Simulation summary

Calculations on a C interstitial in monoclinic hafnium oxide (charge +1, spin 1/2, about C1 symmetry, nucleus: Hf with 7 O at 2.07 to 2.22 Å and 1 C at 2.39 Å, 2.39 Å from the atom with the most spin) with DFT-HSE06 (remark: the isotropic part lacks core polarization) yield a principal component of A(¹⁷⁷Hf) with the smallest absolute value of -13.8 MHz, an intermediate-magnitude principal value of the ¹⁷⁷Hf hyperfine tensor of -24.3 MHz and a largest-magnitude principal value of the ¹⁷⁷Hf hyperfine tensor of -26.1 MHz.